DFT results

We ran transition-state theory on r2SCAN+rVV10 on methoxo(methyl)bis(methylcyclopentadienyl)hafnium adsorbed on a full inhibitor layer of acetylacetone (enol) (bound by Hacac + OH* → C5H7O2* + H2O; 3.3 per nm²) on amorphous HfO2 with 6.7 OH per nm² (1.19 nm² cell) (remark: not checked against measurements; one patch of a glass that a learned potential made; with estimated vibrations) and found that its Arrhenius activation energy of molecular desorption at 250 °C is 0.63 eV, its log10 of the pre-exponential for desorption of the adsorbed molecule without reaction, in s⁻¹, at 250 °C is 18.8, its decadic logarithm of the molecular desorption rate constant in s⁻¹ at 150 °C is 11.2 and its decadic logarithm of the molecular desorption rate constant in s⁻¹ at 250 °C is 12.7.

When tetrakis(dimethylamido)hafnium adsorbed on a full inhibitor layer of 1,2,4-triazole (bound by triazole → C2H3N3*; 3.8 per nm²), less one molecule per cell, on bare (0001) face of ruthenium (A = 1.57 nm² per cell) is calculated with transition-state theory on r2SCAN+rVV10 (remark: not checked against measurements; it binds more strongly between the inhibitors; with estimated vibrations), the Arrhenius activation energy of molecular desorption at 250 °C is 0.94 eV, the log10 of the pre-exponential for desorption of the adsorbed molecule without reaction, in s⁻¹, at 250 °C is 19.1, the decadic logarithm of the molecular desorption rate constant in s⁻¹ at 150 °C is 7.8, the decadic logarithm of the molecular desorption rate constant in s⁻¹ at 250 °C is 10.0 and the decadic logarithm of the molecular desorption rate constant in s⁻¹ at 350 °C is 11.4.

When tris(dimethylamino)(methyl)silane adsorbed on SiOCH, modeled as methylated amorphous SiO₂ with 2.8 Si-CH₃ and 1.4 OH per nm² (A = 1.45 nm² per cell) is calculated with transition-state theory on r2SCAN+rVV10 (remark: not checked against measurements; one patch of a glass that a learned potential made; the slab may have a lower form), the Arrhenius activation energy of molecular desorption at 250 °C is 0.80 eV, the log10 of the pre-exponential for desorption of the adsorbed molecule without reaction, in s⁻¹, at 250 °C is 18.5, the decadic logarithm of the molecular desorption rate constant in s⁻¹ at 150 °C is 8.9, the decadic logarithm of the molecular desorption rate constant in s⁻¹ at 250 °C is 10.8, the decadic logarithm of the molecular desorption rate constant in s⁻¹ at 350 °C is 12.0 and the decadic logarithm of the molecular desorption rate constant in s⁻¹ at 450 °C is 12.8.

We ran transition-state theory on ωB97M-V//r2SCAN+rVV10 on tetrakis(tert-butoxo)hafnium adsorbed on a full inhibitor layer of butanal (bound by butanal → C4H8O*; 0.9 per nm²) on amorphous Si3N4 with 4.3 NH2 and 4.3 NH per nm² (1.16 nm² cell) (remark: not checked against measurements; crowded by its periodic images; one patch of a glass that a learned potential made; the slab has a lower form; with estimated vibrations) and found that its Arrhenius activation energy of molecular desorption at 250 °C is 1.52 eV, its decadic logarithm of the molecular desorption rate constant in s⁻¹ at 150 °C is 2.6, its decadic logarithm of the molecular desorption rate constant in s⁻¹ at 250 °C is 6.1 and its decadic logarithm of the molecular desorption rate constant in s⁻¹ at 350 °C is 8.5.

We ran transition-state theory on r2SCAN+rVV10 on tricarbonyl(trimethylenemethane)ruthenium adsorbed on a full inhibitor layer of ethanol (bound by EtOH → C2H5O* + ½ H2; 6.7 per nm²), less one molecule per cell, on clean (100)-oriented TiN surface (A = 1.78 nm² per cell) (remark: not checked against measurements; with estimated vibrations) and found that its Arrhenius activation energy of molecular desorption at 250 °C is 0.49 eV, its log10 of the pre-exponential for desorption of the adsorbed molecule without reaction, in s⁻¹, at 250 °C is 17.6, its decadic logarithm of the molecular desorption rate constant in s⁻¹ at 150 °C is 11.7 and its decadic logarithm of the molecular desorption rate constant in s⁻¹ at 250 °C is 12.9.

We ran transition-state theory on optB88-vdW//r2SCAN+rVV10 on MoCl5 adsorbed on a full inhibitor layer of N,N-dimethylaniline (bound by PhNMe2 → C8H10N* + ½ H2; 2.0 per nm²), less one molecule per cell, on bare (110) face of molybdenum (A = 1.54 nm² per cell) (remark: not checked against measurements; with estimated vibrations) and found that its Arrhenius activation energy of molecular desorption at 400 °C is 6.00 eV, its decadic logarithm of the molecular desorption rate constant in s⁻¹ at 250 °C is -39.8, its decadic logarithm of the molecular desorption rate constant in s⁻¹ at 400 °C is -26.9 and its decadic logarithm of the molecular desorption rate constant in s⁻¹ at 550 °C is -18.7.

We ran transition-state theory on optB88-vdW//r2SCAN+rVV10 on trimethylaluminium adsorbed on a full inhibitor layer of (dimethylamino)trimethylsilane (bound by SiMe3(NMe2) → SiC5H14N* + ½ H2; 2.0 per nm²) on bare (110) face of tungsten (A = 1.48 nm² per cell) (remark: not checked against measurements; with estimated vibrations) and found that its Arrhenius activation energy of molecular desorption at 250 °C is 0.46 eV, its decadic logarithm of the molecular desorption rate constant in s⁻¹ at 150 °C is 10.4, its decadic logarithm of the molecular desorption rate constant in s⁻¹ at 250 °C is 11.5 and its decadic logarithm of the molecular desorption rate constant in s⁻¹ at 350 °C is 12.2.

When Mo(CO)6 adsorbed on a full inhibitor layer of ethanol (bound by EtOH + OH* → C2H5O* + H2O; 5.4 per nm²) on OH-terminated amorphous Al₂O₃ (7.2 OH nm⁻²) (A = 1.11 nm² per cell) is calculated with transition-state theory on r2SCAN+rVV10 (remark: not checked against measurements; one patch of a glass that a learned potential made; the slab has a lower form; with estimated vibrations), the Arrhenius activation energy of molecular desorption at 250 °C is 0.47 eV, the log10 of the pre-exponential for desorption of the adsorbed molecule without reaction, in s⁻¹, at 250 °C is 16.4, the decadic logarithm of the molecular desorption rate constant in s⁻¹ at 150 °C is 10.8, the decadic logarithm of the molecular desorption rate constant in s⁻¹ at 250 °C is 11.9 and the decadic logarithm of the molecular desorption rate constant in s⁻¹ at 350 °C is 12.6.

When tetrakis(dimethylamido)hafnium adsorbed on a full inhibitor layer of butyl(dimethylamino)dimethylsilane (bound by SiMe2(nBu)(NMe2) → SiC8H20N* + ½ H2; 1.3 per nm²) on bare (111) face of copper (A = 1.48 nm² per cell) is calculated with transition-state theory on rev-vdW-DF2//r2SCAN+rVV10 (remark: not checked against measurements; with estimated vibrations), the Arrhenius activation energy of molecular desorption at 250 °C is 0.63 eV, the decadic logarithm of the molecular desorption rate constant in s⁻¹ at 150 °C is 11.6 and the decadic logarithm of the molecular desorption rate constant in s⁻¹ at 250 °C is 13.0.

We ran transition-state theory on r2SCAN+rVV10 on bis(ethylcyclopentadienyl)ruthenium adsorbed on a full inhibitor layer of acetic acid (bound by AcOH + OH* → C2H3O2* + H2O; 4.5 per nm²) on hydroxylated monoclinic ZrO₂(-111) facet bearing 4.5 bridging OH groups per square nanometer (A = 1.33 nm² per cell) (remark: not checked against measurements; with estimated vibrations) and found that its Arrhenius activation energy of molecular desorption at 250 °C is 0.86 eV, its log10 of the pre-exponential for desorption of the adsorbed molecule without reaction, in s⁻¹, at 250 °C is 18.2, its decadic logarithm of the molecular desorption rate constant in s⁻¹ at 150 °C is 8.0, its decadic logarithm of the molecular desorption rate constant in s⁻¹ at 250 °C is 10.0 and its decadic logarithm of the molecular desorption rate constant in s⁻¹ at 350 °C is 11.3.

When pentakis(dimethylamido)tantalum adsorbed on Cu2O(100) with 5.6 bridging OH per nm² (a model of copper's native oxide) (1.43 nm² cell) is calculated with transition-state theory on optB88-vdW//r2SCAN+rVV10 (remark: not checked against measurements), the Arrhenius activation energy of molecular desorption at 250 °C is 1.14 eV, the decadic logarithm of the molecular desorption rate constant in s⁻¹ at 150 °C is 5.2, the decadic logarithm of the molecular desorption rate constant in s⁻¹ at 250 °C is 7.9, the decadic logarithm of the molecular desorption rate constant in s⁻¹ at 350 °C is 9.6 and the decadic logarithm of the molecular desorption rate constant in s⁻¹ at 450 °C is 10.8.

We ran transition-state theory on rev-vdW-DF2//r2SCAN+rVV10 on HfCl4 adsorbed on a full inhibitor layer of acetic acid (bound by AcOH + OH* → C2H3O2* + H2O; 5.7 per nm²), less one molecule per cell, on wurtzite CoO(0001) with 5.7 bridging OH per nm² (a model of cobalt's native oxide) (1.40 nm² cell) (remark: not checked against measurements; this method nearly closes the oxide's gap; with estimated vibrations) and found that its Arrhenius activation energy of molecular desorption at 250 °C is 1.71 eV, its decadic logarithm of the molecular desorption rate constant in s⁻¹ at 150 °C is -2.5, its decadic logarithm of the molecular desorption rate constant in s⁻¹ at 250 °C is 1.4 and its decadic logarithm of the molecular desorption rate constant in s⁻¹ at 350 °C is 4.1.

We ran transition-state theory on optB88-vdW//r2SCAN+rVV10 on MoCl5 adsorbed on a full inhibitor layer of butanal (bound by butanal → C4H7O* + H*; 3.8 per nm²), less one molecule per cell, on clean C54-TiSi₂(001) surface (A = 1.57 nm² per cell) (remark: not checked against measurements; a better pose may have been missed; the slab has a lower form; with estimated vibrations) and found that its Arrhenius activation energy of molecular desorption at 400 °C is 1.87 eV, its decadic logarithm of the molecular desorption rate constant in s⁻¹ at 250 °C is 1.3, its decadic logarithm of the molecular desorption rate constant in s⁻¹ at 400 °C is 5.4 and its decadic logarithm of the molecular desorption rate constant in s⁻¹ at 550 °C is 7.9.

When PCl3 adsorbed on clean Ge(100)-p(2×2) with buckled dimers (A = 1.28 nm² per cell) is calculated with transition-state theory on optB88-vdW//r2SCAN+rVV10 (remark: not checked against measurements), the Arrhenius activation energy of molecular desorption at 250 °C is 0.67 eV, the decadic logarithm of the molecular desorption rate constant in s⁻¹ at 150 °C is 8.7, the decadic logarithm of the molecular desorption rate constant in s⁻¹ at 250 °C is 10.2, the decadic logarithm of the molecular desorption rate constant in s⁻¹ at 350 °C is 11.3 and the decadic logarithm of the molecular desorption rate constant in s⁻¹ at 450 °C is 12.0.

We ran transition-state theory on rev-vdW-DF2//r2SCAN+rVV10 on Hf(NO3)4 adsorbed on OH-terminated amorphous Ta₂O₅ (4.7 OH nm⁻²) (A = 1.27 nm² per cell) (remark: not checked against measurements; one patch of a glass that a learned potential made; the slab has a lower form) and found that its Arrhenius activation energy of molecular desorption at 250 °C is 1.91 eV, its decadic logarithm of the molecular desorption rate constant in s⁻¹ at 150 °C is -2.4, its decadic logarithm of the molecular desorption rate constant in s⁻¹ at 250 °C is 2.0, its decadic logarithm of the molecular desorption rate constant in s⁻¹ at 350 °C is 5.0 and its decadic logarithm of the molecular desorption rate constant in s⁻¹ at 450 °C is 7.1.

We ran transition-state theory on rev-vdW-DF2//r2SCAN+rVV10 on MoO2Cl2 adsorbed on a full inhibitor layer of bis(dimethylamino)dimethylsilane (bound by SiMe2(NMe2)2 + 2 H* → SiC4H13N* + C2H7N; 2.0 per nm²), less one molecule per cell, on amorphous WO3 with 4.1 OH per nm² (a model of tungsten's native oxide) (1.46 nm² cell) (remark: not checked against measurements; one patch of a glass that a learned potential made; with estimated vibrations) and found that its Arrhenius activation energy of molecular desorption at 400 °C is 1.10 eV, its decadic logarithm of the molecular desorption rate constant in s⁻¹ at 250 °C is 7.2, its decadic logarithm of the molecular desorption rate constant in s⁻¹ at 400 °C is 9.6 and its decadic logarithm of the molecular desorption rate constant in s⁻¹ at 550 °C is 11.1.